Simulation summary

transition-state theory on optB88-vdW//r2SCAN+rVV10 run on a-Al2O3 with a surface OH coverage of 7.2 per nm², pentakis(dimethylamido)tantalum adsorbed, A = 1.11 nm², P = 10 Pa (remark: not checked against measurements; crowded by its periodic images; includes a rearrangement of the surface; one patch of a glass that a learned potential made; the slab has a lower form) finished: log10 of the equilibrium fractional coverage by the intact molecule, ignoring reactions (250 °C) = -2.2
transition-state theory on optB88-vdW//r2SCAN+rVV10 run on amorphous SiO2 with 4.1 OH per nm², HfI4 adsorbed on a full inhibitor layer of trimethoxy(propyl)silane (bound by Si(nPr)(OMe)3 + H* → SiC5H13O2* + CH4O; 2.8 per nm²), 1.45 nm² cell, gas at 10 Pa (remark: not checked against measurements; one patch of a glass that a learned potential made; the slab has a lower form; with estimated vibrations) finished: log10 of the equilibrium fractional coverage by the intact molecule, ignoring reactions (250 °C) = -8.5
transition-state theory on rev-vdW-DF2//r2SCAN+rVV10 run on amorphous Si3N4 film surface with NH2 and NH site densities of 4.3 and 4.3 nm⁻², respectively, tetrakis(tert-butoxo)hafnium adsorbed on a full inhibitor layer of butanal (bound by butanal → C4H8O*; 0.9 per nm²), A = 1.16 nm², P = 10 Pa (remark: not checked against measurements; crowded by its periodic images; one patch of a glass that a learned potential made; the slab has a lower form; with estimated vibrations) finished: log10 of the equilibrium fractional coverage by the intact molecule, ignoring reactions (250 °C) = -6.1
transition-state theory on optB88-vdW//r2SCAN+rVV10 run on clean ruthenium (0001) surface, TiCl4 adsorbed on a full inhibitor layer of bis(dimethylamino)dimethylsilane (bound by SiMe2(NMe2)2 → SiC6H17N2* + ½ H2; 1.9 per nm²), less one molecule per cell,, A = 1.57 nm², P = 10 Pa (remark: not checked against measurements; with estimated vibrations) finished: log10 of the equilibrium fractional coverage by the intact molecule, ignoring reactions (250 °C) = 0.0
transition-state theory on optB88-vdW//r2SCAN+rVV10 run on a-Ta2O5 with a surface OH coverage of 4.7 per nm², tricarbonyl(cycloheptatriene)molybdenum adsorbed, A = 1.27 nm², P = 10 Pa (remark: not checked against measurements; one patch of a glass that a learned potential made; the slab has a lower form) finished: log10 of the equilibrium fractional coverage by the intact molecule, ignoring reactions (250 °C) = -0.9
transition-state theory on rev-vdW-DF2//r2SCAN+rVV10 run on bare TiN(100), H2 adsorbed on a full inhibitor layer of 3-hexyne (bound by hexyne → C6H9* + ½ H2; 2.8 per nm²), 1.78 nm² cell, gas at 10 Pa (remark: r2SCAN+rVV10 missed its lab check on layers' densities and losses) finished: log10 of the equilibrium fractional coverage by the intact molecule, ignoring reactions (250 °C) = -9.0
transition-state theory on rev-vdW-DF2//r2SCAN+rVV10 run on clean molybdenum (110) surface, MoCl5 adsorbed on a full inhibitor layer of trimethylamine (bound by NMe3 → C3H8N* + ½ H2; 3.3 per nm²), A = 1.54 nm², P = 10 Pa (remark: not checked against measurements; the inhibitors move aside, over an unknown barrier; with estimated vibrations) finished: log10 of the equilibrium fractional coverage by the intact molecule, ignoring reactions (400 °C) = 0.0
transition-state theory on optB88-vdW//r2SCAN+rVV10 run on clean tungsten (110) surface, methoxo(methyl)bis(methylcyclopentadienyl)hafnium adsorbed on a full inhibitor layer of pyridine (bound by pyridine → C5H4N* + ½ H2; 4.7 per nm²), less one molecule per cell,, A = 1.48 nm², P = 10 Pa (remark: not checked against measurements; the reference layer relaxed to a lower form; with estimated vibrations) finished: log10 of the equilibrium fractional coverage by the intact molecule, ignoring reactions (250 °C) = -5.5
transition-state theory on r2SCAN+rVV10 run on amorphous HfO2 with 6.7 OH per nm², dichlorobis(cyclopentadienyl)hafnium adsorbed, 1.19 nm² cell, gas at 10 Pa (remark: not checked against measurements; one patch of a glass that a learned potential made) finished: log10 of the equilibrium fractional coverage by the intact molecule, ignoring reactions (250 °C) = -1.7
transition-state theory on optB88-vdW//r2SCAN+rVV10 run on bare Cu(111), HfCl4 adsorbed on a full inhibitor layer of iodoethane (bound by EtI → C2H5* + I*; 2.7 per nm²), 1.48 nm² cell, gas at 10 Pa (remark: not checked against measurements; the inhibitors move aside, over an unknown barrier; with estimated vibrations) finished: log10 of the equilibrium fractional coverage by the intact molecule, ignoring reactions (250 °C) = -8.4
transition-state theory on rev-vdW-DF2//r2SCAN+rVV10 run on Cu2O(100) with 5.6 bridging OH per nm² (a model of copper's native oxide), MoCl5 adsorbed on a full inhibitor layer of butylphosphonic acid (bound by BuPO3H2 + OH* → PC4H10O3* + H2O; 5.6 per nm²), 1.43 nm² cell, gas at 10 Pa (remark: not checked against measurements; the adsorbed precursor is ionized, so this holds only at about one per cell; with estimated vibrations) finished: log10 of the equilibrium fractional coverage by the intact molecule, ignoring reactions (400 °C) = -8.7